Calculated properties

- Ge5Si7 (P2), neutral Li interstitial, 48-atom cell, Ge-rich: r2SCAN defect formation energy 0.30 eV
- W2TiMoTe8 (Pmm2), neutral Cu interstitial, 24-atom cell, from the pure elements: r2SCAN-L (remark: doubtful: it includes the strain energy of another functional's geometry) defect formation energy 1.31 eV
- AlCu12PtCo2 (C2/m, monoclinic), Al_Cu^0 center (next to 1 Al, 3 Co and 8 Cu), 32-atom cell, μ_i = μ_i(pure element): PBEsol defect formation energy -0.96 eV
- ordered BaSe0.25Te0.75 (Cmmm, orthorhombic), V_Te^0 center (site 2 of 2), 32-atom cell, μ_i = μ_i(pure element): PBEsol (remark: doubtful) defect formation energy 3.76 eV
- aluminum arsenide, As_i^0 center, Al-rich limit, 54-atom supercell: LDA (remark: doubtful: it includes the strain energy of another functional's geometry) defect formation energy 4.18 eV
- barium indate (C2/c, monoclinic), V_In^0 center, 36-atom cell, μ_i = μ_i(pure element): HSE06 (remark: doubtful: it includes the strain energy of another functional's geometry) defect formation energy 6.93 eV
- K3BiAs6Se12 (P-3), neutral K vacancy (12-fold site), 44-atom cell, from the pure elements: LAK (remark: doubtful: it includes the strain energy of another functional's geometry) defect formation energy 3.66 eV
- MoTi7C4 (R3m, rhombohedral), V_C^0 center (next to 6 Ti), 24-atom cell, μ_i = μ_i(pure element): LDA (remark: doubtful: it includes the strain energy of another functional's geometry) defect formation energy 3.00 eV
- Pt2MgSi2 (C2/m, monoclinic), Pt_Mg^0 center, 30-atom cell, μ_i = μ_i(pure element): r2SCAN defect formation energy 1.28 eV
- AgWSr2O6 (C2/m, monoclinic), H_i^0 center, 30-atom cell, μ_i = μ_i(pure element): HSE06 (remark: doubtful: it includes the strain energy of another functional's geometry) defect formation energy -1.62 eV
- ReOF2, V_Re^0 center in a sheet, 32-atom cell, μ_i = μ_i(pure element): r2SCAN (remark: doubtful) defect formation energy 2.96 eV
- WNb2TaSe8 (Pmm2, orthorhombic), V_Nb^0 center (site 1 of 2), 48-atom cell, μ_i = μ_i(pure element): HSE06+D3(BJ) (remark: doubtful: it includes the strain energy of another functional's geometry) defect formation energy 4.99 eV
- AlCuNiZr (P-3m1, trigonal), Zr_Cu^0 center, 32-atom cell, μ_i = μ_i(pure element): AM05 (remark: doubtful: it includes the strain energy of another functional's geometry) defect formation energy 2.49 eV
- vacancy-ordered double perovskite cesium tellurium chloride (Fm-3m, cubic), Te_Cl^0 center, 36-atom cell, μ_i = μ_i(pure element): r2SCAN defect formation energy 2.87 eV
- yttrium orthoaluminate (R-3c, rhombohedral), V_Al^0 center, 40-atom cell, μ_i = μ_i(pure element): PET-OMat-S (machine-learned potential) defect formation energy 11.77 eV
- CsCl-type PdCa (Pm-3m, cubic), V_Pd^0 center, Ca-rich limit, 32-atom supercell: r2SCAN+rVV10 defect formation energy -0.18 eV